DFT results

1. SrMnSbF (P4/nmm), -3% uniaxial strain along [001]: PET-OMat-S (machine-learned potential) (remark: doubtful: it relaxed to a cell whose proportions differ from the given one's by over 8%) strain energy Es 3.208 meV per atom, σ (uniaxial, tension positive) -1.297 GPa
2. SrLa2HfO6 (P21/c), +2.4% shear strain between [001] and [010]: MACE-MPA-0 (machine-learned potential) strain energy Es 1.361 meV per atom, shear stress 1.169 GPa
3. orthorhombic tridymite (silicon(IV) oxide) (C2221), +2% uniaxial strain along [010]: Tersoff (force field) strain energy Es 1.799 meV per atom, σ (uniaxial, tension positive) 1.889 GPa
4. NaPt3Al (P6/mmm), -2% uniaxial strain along [0001]: PET-OMAD-S (machine-learned potential) strain energy Es 5.070 meV per atom, σ (uniaxial, tension positive) -4.805 GPa
5. InAl3O6 (Cm), -0.8% biaxial strain in the (001) plane: PBEsol strain energy Es 0.829 meV per atom, average of the two in-plane principal stresses (tension taken as positive) -1.607 GPa
6. CdCl2, sheet, +2% biaxial strain in its plane: MACE-MPA-0 (machine-learned potential) strain energy Es 3.733 meV per atom, average in-plane stress (tensile positive) 0.641 N/m
7. AgCu3O2 (Cmce), +2% uniaxial strain along [100]: PBEsol strain energy Es 0.455 meV per atom, σ (uniaxial, tension positive) 0.551 GPa
8. MgNi2P (Pnma), -0.5% uniaxial strain along [001]: PET-MAD-S 1.6 (machine-learned potential) strain energy Es 0.114 meV per atom, σ (uniaxial, tension positive) -0.572 GPa
9. Al2GaBAs4 (P-42m), -1.2% biaxial strain in the (001) plane: GFN1-xTB (tight binding) strain energy Es 2.037 meV per atom, average of the two in-plane principal stresses (tension taken as positive) -1.397 GPa
10. YSc2InN4 (I-4m2), +0.75% biaxial strain in the (001) plane: PET-OMAD-S+D3(BJ) (machine-learned potential) strain energy Es 1.598 meV per atom, average of the two in-plane principal stresses (tension taken as positive) 2.788 GPa
11. SnSi3C4 (P3m1), +2.25% biaxial strain in the (0001) plane: PBE strain energy Es 16.51 meV per atom, average of the two in-plane principal stresses (tension taken as positive) 9.535 GPa
12. GeSiN2O (Cc), +2% uniaxial strain along [010]: PBEsol strain energy Es 2.489 meV per atom, σ (uniaxial, tension positive) 3.389 GPa